Q: What does DFT (r2SCAN) give for rhombohedral PtNi$_{2}$In$_{4}$ [R$\bar{3}$m] (+3% uniaxial strain along [0001])?
A: The electronic density of states near the Fermi level (within about 0.2 eV) is 0.499 states/eV per atom, the total energy per atom referenced to zero strain is 2.038 meV atom⁻¹ and the σ (uniaxial, tension positive) is 1.107 GPa.

Task: estimate the hybrid DFT (HSE06) result for tetragonal In$_{3}$GaAs$_{4}$ [I4/mmm] (at 1.5 GPa).
Answer: electronic density of states near the Fermi level (within about 0.2 eV) 0.500 states/eV per atom